Computed values

- InGa4Al2Sb7 (R3m), -1.5% biaxial strain in the (0001) plane: DFT-HSE06 theoretical band gap 0.71 eV
- tetragonal PtTa2 (I4/mcm, No. 140): DFT-HSE06 theoretical band gap 0.00 eV